Calculated properties

Sc3ZrN4 [Pm-3m], neutral vacancy on the N sublattice, nitrogen chemical potential at its upper limit; DFT (r2SCAN); formation enthalpy 4.21 eV